DFT results

LDA run on vanadium tantalum tungsten germanide V2TaWGe8 (No. 2) (remark: doubtful: it includes the strain energy of another functional's geometry) finished: mixing energy relative to VTaGe4 and VWGe4 in the C2/m structure = -2.210 meV per atom